Computed values

bare Rh(111), C atom (bonded to H, 2 C and Pt) of intact adsorbed Pt(MeCp)Me3, coverage 1.01 per nm² by RPBE ΔSCF on r²SCAN+rVV10 geometries (remark: its lab check passed, but had no case like this; partly dissociated, with a bond stretched by over 18%) => BE(C 1s) relative to the Fermi edge with single-line experimental calibration 283.48 eV
zircon-type ZrSiO<sub>4</sub>, La substitutional on Zr, total magnetic moment 2 μB for q = +1 and 1 μB for q = 0 by HISS => configuration coordinate displacement ΔQ for the +1/0 transition 2.41 amu^½ Å, largest shift in atomic position between the relaxed +1 and 0 charge states 0.18 Å
amorphous In-Ga-Zn oxide (In:Ga:Zn = 1:2:1), O atom (bonded to 2 Ga and 1 Zn at 1.84 to 2.02 Å), defect-free, quenched sample 6 by r²SCAN with semicore states (remark: such values missed their lab check; a learned potential made the glass) => NQCC C_Q for ¹⁷O 4.17 MHz
Si<sub>2</sub>CN<sub>4</sub> (space group Aea2), Ru substitutional on C by G0W0 from r²SCAN + r²SCAN relaxation energies (remark: less sure for a partly filled d or f shell; an unsure finite-size correction; the carriers may be the host's own; a charge may not be stable; the host's gap may be too narrow; not converged with the cell's size; not checked against measurements) => (2-/3-) level relative to the valence band maximum 5.71 eV, (3-/4-) level relative to the valence band maximum 6.26 eV
hydroxylated anatase TiO<sub>2</sub>(001) at a terminal OH coverage of 4.7 nm⁻², O atom (bonded to C and Hf) of intact adsorbed Hf(OMe)4, 0.78 nm⁻² coverage by PBEsol ΔSCF on r²SCAN+rVV10 geometries (remark: its lab check passed, but had no case like this; the real surface's full reconstruction is left out) => O 1s BE (vs. E<sub>vac</sub> of the adsorbate-free surface, one-point calibration to experiment) 537.05 eV, O 1s binding energy shift relative to the substrate peak 1.36 eV
alpha-Al<sub>2</sub>O<sub>3</sub> (space group R-3c), La substitutional on Al neighboring a La substitutional on Al, charge -1, spin 1/2, about C1 symmetry, nucleus: La with 9 O at 2.17 to 3.02 Å, part of the defect, 3.29 Å from the atom with the most spin by DD-PBE0 on HSE06 geometries (remark: hardly checked against measurements for such a metal; the orbital term is left out, and may be large; the isotropic part lacks core polarization) => ¹³⁹La isotropic hyperfine coupling constant 211 MHz, b(¹³⁹La) (A∥ = a<sub>iso</sub> + 2b) 33.8 MHz
amorphous phase of Nb<sub>2</sub>O<sub>5</sub>, reaction Nb-O + NH3 → Nb-NH2 + H-O of one molecule with one Nb-O bond, at one Nb–O–Nb linkage of 110°, 1.86 Å breaking bond selected for a low-energy final state, target Nb bonded to 5 O, leaving O to 2 Nb by rev-vdW-DF2 on r²SCAN+rVV10 geometries (remark: not checked against measurements; a learned potential made the glass; other bonds change too; the search is unsure in glasses with a metal; counted from a lower form of the glass) => initial-state energy (molecule next to the bond) referenced to the free gas and the bare glass -0.74 eV
GaN, Mn substitutional on Ga neighboring a B substitutional on Ga, charge 0, C1 symmetry, local vibrational mode: the 3rd highest of 9 by HSE06 at r²SCAN's lattice (remark: may lie within the host's longitudinal optical band) => vibrational frequency in the harmonic approximation 765 cm-1
interstitial O near the interface of Al2O3 on cation-terminated In0.5Ga0.5As(001), 0.8 Å into the In0.5Ga0.5As from interface 2, the lower cation-terminated (001) face of In0.5Ga0.5As against Al2O3, bonded to 1 As + 1 In at charge 0, bonded to 1 Ga + 2 In at charge -2 by TASK (remark: one site in one model; one charge is only metastable; the same calculation in HSE06 missed its lab check) => (0/-1) charge transition level above the VBM of In<sub>0.5</sub>Ga<sub>0.5</sub>As 1.60 eV, (-1/-2) charge transition level above the VBM of In<sub>0.5</sub>Ga<sub>0.5</sub>As -0.22 eV
the gas-phase reaction GaMe2(GeH3) → GaMe2 + GeH3 by a collision-limit estimate on PBE0-D3(BJ) (remark: not checked against measurements) => log10(k∞,max/s⁻¹) at 200 °C -13.0, log10(k∞,max/s⁻¹) at 300 °C -7.7, log10(k∞,max/s⁻¹) at 400 °C -4.0
single He atom inserted into amorphous Ta<sub>36</sub>Si<sub>14</sub>N<sub>50</sub>, not ZPE-corrected, mean across cells by RPBE on rescaled r²SCAN geometries (remark: not checked against measurements; a cell of the glass isn't fully settled; the glass itself settled at a site, which makes this unsure; a most stable site has a host atom moved to another place, and a lower one may have been missed; a learned potential made the glass) => solution energy at the most stable site per atom, from He gas 0.85 eV
gas-phase reaction CH2CHNCCH2 → CH2CNH + C2H2 by transition-state theory on r²SCAN-D4//PBE0-D3(BJ) with Lindemann falloff (remark: the same calculation in ωB97M-V missed its lab check on main-group rates) => log10(k<sub>uni</sub>/s⁻¹) at 300 °C, 100 Pa N<sub>2</sub> buffer gas -16.2
surface-bound COOH on aluminum-terminated Ni<sub>2</sub>Al<sub>3</sub>(10-11) by r²SCAN+rVV10//rev-vdW-DF2 (remark: the same calculation in rev-vdW-DF2 missed its lab check) => E<sub>form</sub> (ref. H<sub>2</sub>O(g), CH<sub>4</sub>(g), H<sub>2</sub>(g)) 0.64 eV
ZrSi<sub>2</sub> (space group Cmcm) by RPBE on rescaled r²SCAN geometries => DOS_bulk(E<sub>F</sub>) 0.232 states/(eV atom)
AlN, C substitutional on N neighboring a B substitutional on Al, charge -1, Cs symmetry, atom: the defect's B, with 1 C and 3 N as neighbours by r2SCAN => Einstein wavenumber ν̃_E in the stiffest direction with the remaining atoms held fixed 730 cm-1, Einstein-oscillator wavenumber ν̃_E for one atom vibrating along its second-stiffest axis in an otherwise rigid lattice 551 cm-1, Einstein wavenumber along the softest principal axis (all other atoms fixed) 505 cm-1
gas-phase reaction Hf(N(CH3)2)4 + C6H5OH → Hf(OC6H5)(N(CH3)2)3 + HN(CH3)2, second reactant: a molecular model of a phenolic hydroxyl; surface modeled: an oxidised carbon mask, or a resist by ωB97X-D3(BJ) => Hf–O internuclear separation for the new bond in the first-listed product 2.00 Å, MBO(Hf–O) for the new bond in the first product 0.91, Hirshfeld charge q(Hf) in the first product 0.73 e, length of the newly formed H–N bond in the second product 1.01 Å, Mayer bond index for the H-N bond formed in the second product 0.98
an O vacancy with added H near the interface of amorphous ZrO2 on amorphous Al2O3, 5.4 Å into the amorphous ZrO2 from interface 1 by TASK (remark: one site in one model; a metastable level in HSE06; the passivant doesn't stay bonded at the defect; the same calculation in HSE06 missed its lab check) => E(+2/+1) − E<sub>V</sub>, with E<sub>V</sub> of amorphous ZrO<sub>2</sub> 1.18 eV
diffusion of the interstitial O along the coincidence interface of IrAl(110) with Ta-terminated WC-type TaN(0001), 9:16 lattice match, 5.9° rotation, strains of -0.4% and -4.2% in TaN by r2SCAN (remark: this method missed its lab check; an idealized interface) => E<sub>m</sub> along [001] 2.87 eV, E<sub>m</sub> along [1-10] 2.87 eV, lowest-direction migration energy relative to bulk 2.61 eV, migration barrier in the easiest direction minus the bulk's, plus the segregation energy -1.00 eV
C_Si near the interface of 4H-SiC(11-20) capped with nitrided SiO<sub>2</sub>, 0.9 Å into the 4H-SiC from interface 1, at a site bonded to 1 C + 2 N + 1 O by r2SCAN (remark: one site in one model; shallow levels aren't counted) => equilibrium defect charge for any Fermi-level position in the band gap of 4H-SiC 0.00 e
MoSi2 (space group I4/mmm), Cr on Si's site by r2SCAN => Cr Bader charge 0.70 e, local magnetic moment on Cr 2.85 μ_B, relaxation volume 3.6 Å3, shortest Cr-Si interatomic distance 2.57 Å, shortest Cr-Mo interatomic distance 2.61 Å
shorted FeCAP made of (001)-oriented Pca21 ZrO<sub>2</sub> and Mo(110) electrodes, 8 cation planes thick, bcc Mo strained to fit the film, abrupt single-domain model, polarization counted from cubic fluorite, with 1/2 O removed and 1/2 F added for each outermost cation at its top interface by TASK on r²SCAN+rVV10 geometries (remark: not checked against measurements; such voltages were far off in lab checks, mostly with the wrong sign) => V<sub>built</sub>-in (top-electrode minus bottom-electrode electron barrier, zero electric displacement) 0.06 V
β-Ga<sub>2</sub>O<sub>3</sub> (space group C2/m), N substitutional on O neighboring a Mg substitutional on Ga, charge +3, spin 1/2, on the O site with 3 Ga at a mean 1.91 Å and the Ga site with 6 O at a mean 2.00 Å, about C1 symmetry, nucleus: Ga with 6 O at 1.89 to 2.25 Å, 3.01 Å from the atom with the most spin by PBEsol on HSE06 geometries (remark: the isotropic part lacks core polarization) => isotropic hyperfine parameter a(⁶⁹Ga) 12.4 MHz, dipolar hyperfine coupling T(⁶⁹Ga) (A∥ = A<sub>iso</sub> + 2T) 1.10 MHz
the gas-phase protolysis Hf(OH)2F2 + H2O → Hf(OH)3F + HF by collision-limit rate theory on ωB97M-V//ωB97X-D3(BJ) (remark: this method missed its lab check on rates; no saddle was found, and the real rate may be far lower) => upper limit to log10 of the reaction efficiency k/k<sub>coll</sub> at 100 °C (high-pressure limit) -6.9, upper limit to log10 of the reaction efficiency k/k<sub>coll</sub> at 200 °C (high-pressure limit) -5.4, upper limit to log10 of the reaction efficiency k/k<sub>coll</sub> at 300 °C (high-pressure limit) -4.4, upper limit to log10 of the reaction efficiency k/k<sub>coll</sub> at 400 °C (high-pressure limit) -3.7
clean Si(100)-p(2×2) asymmetric-dimer surface after addition of 13.5 F/nm², one impact of a neutral 25 eV He atom, incident along the surface normal, aim point 0.1 Å from the topmost Si, trajectory 1.30 Å from one F (0.8 Å above the top) and 1.50 Å from another F (0.6 Å above the top), T = 0 K by RPBE molecular dynamics (remark: not checked against measurements; the pseudopotentials make the closest collision's repulsion too low; one trajectory, not a mean) => number of substrate bonds left broken 0.00